{"formula": "MoGeAs", "sg": "C2/m", "case": "(20-1) surface", "xc": "r2SCAN meta-GGA", "surface energy γ [J m-2]": 1.01}